Simulation summary

W<sub>8</sub>Ta(301) slab (space group I4/mmm)
functional: r2SCAN+rVV10
electron work function: 4.9 eV

Ag<sub>6</sub>Pd<sub>7</sub>(10-11) slab (space group R-3m)
functional: r2SCAN
electron work function: 4.5 eV

W<sub>5</sub>Ta(131) slab (space group Cmmm)
functional: r2SCAN
electron work function: 4.8 eV

Ir<sub>4</sub>Ru<sub>5</sub>(110) slab (space group I4/mmm)
functional: r2SCAN
electron work function: 5.2 eV

Ru<sub>4</sub>Ti<sub>3</sub>Si(01-18) slab (space group R-3m)
functional: r2SCAN
electron work function: 4.5 eV

ScGeO(101) slab (space group P4/nmm)
functional: r2SCAN
electron work function: 4.2 eV

Ta<sub>3</sub>Ge(110) slab (space group P4<sub>2</sub>/n)
functional: PBEsol
electron work function: 3.9 eV

YMoN2 (space group P63/mmc), (10-12) surface
functional: r2SCAN
electron work function: 3.1 eV

Mg<sub>5</sub>Sr(11-20) slab (space group P6/mmm)
functional: r2SCAN
electron work function: 3.4 eV

Al<sub>12</sub>Fe<sub>7</sub>(01-1) slab (space group P-1)
functional: r2SCAN
electron work function: 4.3 eV

Co<sub>5</sub>Ti<sub>3</sub>B<sub>2</sub>(110) slab (space group P4/mbm)
functional: r2SCAN
electron work function: 3.8 eV

TaTi<sub>9</sub>Sc<sub>8</sub>B<sub>36</sub>(01-12) slab (space group R-3m)
functional: r2SCAN
electron work function: 4.1 eV